First-principles data

crystal & symmetry & system & method & remark & enthalpy of formation [eV atom⁻¹] \\
\hline
AsGa2P & #31 & - & r2SCAN+rVV10 & - & -0.47 \\
PtNiGeSi & Pm & - & DFT-PBEsol & - & -0.55 \\
CsKSn2Cl6 & P4/mmm & - & DFT-PBEsol & - & -1.44 \\
HgPbSTe & #160 & - & DFT-PBEsol & - & -0.20 \\
CdTe2Zn & #166 & - & DFT-PBEsol & - & -0.16 \\
HfTa2S5Se & P3m1 & - & PBE+D3(BJ) & - & -1.26 \\
Ag2Si2Sr & #139 & - & PET-OMat-S (machine-learned potential) & - & -0.30 \\
HfO8Si3 & #25 & - & DFT-r2SCAN & doubtful: it includes the strain energy of another functional's geometry & -2.89 \\
Nb3O8Ti & #21 & - & DFT-r2SCAN & doubtful: it includes the strain energy of another functional's geometry & -2.89 \\
GaSiGe2 & P1 & P1 order with 50% unlike pairs & DFT-PBE & doubtful: it includes the strain energy of another functional's geometry & 0.23 \\
MnNi2CoB2 & Cm & - & DFT-PBE & doubtful: it includes the strain energy of another functional's geometry & -0.25 \\
Pb2ZrRuO6 & I4mm & - & MACE-MPA-0 (machine-learned potential) & - & -1.85 \\
Ge2SbScSe5 & #156 & - & DFT (LDA) & doubtful: it includes the strain energy of another functional's geometry & -0.59 \\
GaO4YZn & #160 & - & DFT-PBEsol & - & -2.41 \\
BO4Sb & #181 & - & PBEsol+D3 & - & -1.39 \\
Br3ClLi4 & #221 & - & PET-MAD-S 1.6 (machine-learned potential) & - & -1.89 \\